clean m-HfO2(-111), F atom (in F5W; bonded to W; F-W 1.86 Å; one of 2 alike) of reacted WF6 (split into F5W (on Hf and O) and F (on Hf)), 0.76 nm⁻² coverage by HSE06 ΔSCF on r²SCAN+rVV10 geometries (remark: not checked against measurements; other products may be lower) -> ΔE_B(F 1s) relative to W-bonded F in WF6 gas -3.83 eV
α-GeSe, oxygen interstitial defect by DD-RSH-CAM (remark: a lower state may be missing; a further charge may be stable; a charge may not be stable; this method missed its lab check) -> highest thermodynamically stable charge state 0.00 e, lowest stable charge state q -2 e
OH-terminated amorphous SiO2 (4.1 OH nm⁻²), RuO4 adsorbed on a full inhibitor layer of CF3COOH (bound by CF3COOH + OH* → C2O2F3* + H2O; 3.4 per nm²), less one molecule per cell,, A = 1.45 nm² per cell by HSE06-D3(BJ)//r²SCAN+rVV10 (remark: not checked against measurements; one patch of a glass that a learned potential made; the slab has a lower form) -> ΔE_ads for the molecularly adsorbed state (negative = stable) -0.51 eV
Al substituting for Ti in a Ti3AlC(001)/monoclinic HfO2(001)/Ti3AlC(001) stack, first atomic layer on the electrode side of interface 1, site bound to 4 Al, 1 C and 1 O, 7.5×10¹³ defects/cm² by LAK (remark: one site in one model; only its sign was checked against measurements) -> shift in electron barrier height (positive if the EWF increases) 0.15 eV
CH4(ads) → CH3(ads) + H(ads) on the Ru(10-15) surface by harmonic transition-state theory on rev-vdW-DF2 (remark: this method missed its lab check on barriers) -> decadic logarithm of the forward rate coefficient in s⁻¹ at 200 °C 7.9, decadic logarithm of the forward rate coefficient in s⁻¹ at 300 °C 8.6, decadic logarithm of the forward rate coefficient in s⁻¹ at 400 °C 9.1, log₁₀(k_−1/s⁻¹), reverse step, per site with θ = 1 for each reacting adsorbate, T = 300 °C 4.3, reactive sticking coefficient at 300 °C (log10) -2.7
C54-TiSi2, indium–vacancy pair moving on the titanium sublattice, path: the lowest for long-range travel along one line by RPBE (remark: a rival form or path lies close; not checked against measurements) -> lowest principal value of the migration dipole tensor, P_saddle − ⟨P_ground⟩ with the ground state averaged over its orientations (positive when it dilates the lattice) 0.1 eV, ΔP_2 (ΔP_1 ≤ ΔP_2 ≤ ΔP_3), principal values of the saddle-point elastic dipole minus the orientation-averaged ground-state dipole, positive = expansive 8.7 eV, ΔP_max, largest principal elastic dipole of the transition state after subtracting the orientation-averaged ground-state dipole (positive for dilatation of the crystal) 15.8 eV
dissociative electron attachment to gas-phase CHFClI yielding CFClI⁻ + H by ωB97M-V//ωB97X-D3(BJ) (remark: not checked against measurements) -> 0 K thermochemical limit for the reaction 1.75 eV
cubic AlAs [F-43m], anti-phase boundary on the (110) plane, laterally shifted from the ideal geometry, 3% out-of-plane compression, constant-stress work term included by HSE06 on r²SCAN geometries (remark: not checked against measurements) -> planar fault energy 969 mJ/m²
an isolated pair of neutral As and I atoms, lowest electronic state found, relative to the separate atoms by scalar-relativistic PBE0 (remark: not checked against measurements) -> potential energy of interaction with the atoms 2.2 Å apart -1.724 eV, potential energy of interaction with the atoms 2.4 Å apart -2.399 eV
4H-SiC [P63mc], vacancy on Si's site, 4H polytype, hexagonal (h) Si site, charge +2, no free-carrier scattering, 1e20 defects/cm³, averaged over directions by PBEsol (partly with r²SCAN force constants) + T-matrix and Boltzmann transport (remark: the same calculation in r2SCAN missed its lab check on dopants that give free carriers; the defect's scattering is probably a little low; the change in the bonds probably reaches beyond the atoms calculated; from a small supercell, whose images affect the defect strongly; a lower structure may have been missed; this charge state may not be the stable one; sensitive to a small gap between the defect's levels) -> lattice contribution to thermal conductivity at 300 K including boundary scattering with L_b = 20 nm 20.3 W m⁻¹ K⁻¹, lattice contribution to thermal conductivity at 300 K including boundary scattering with L_b = 100 nm 36.7 W m⁻¹ K⁻¹, lattice contribution to thermal conductivity at 300 K including boundary scattering with L_b = 1000 nm 60.3 W m⁻¹ K⁻¹
AlN, hydrogen substitutional on nitrogen, 1×10²⁰ cm⁻³ neutral defects, hydrogen relaxed off-site into a vacancy–interstitial-like configuration, averaged over crystal directions by HSE06 (partly with r²SCAN force constants) + T-matrix and Boltzmann transport (remark: the same calculation in r2SCAN missed its lab check) -> relative decrease in lattice thermal conductivity κ_L at 300 K 61 %, 1/κ_defective − 1/κ_pristine at 300 K 4.6 m K/kW
HCl adsorbate on a fluorinated m-ZrO2(-111) slab, 18.0 F atoms/nm², non-dissociative adsorption, θ = 0.75 nm⁻² by ωB97M-V//r²SCAN+rVV10 (remark: not checked against measurements; the surface is metastable, as it has a lower form; a bond of the surface opens) -> adsorption energy (negative if bound) -0.38 eV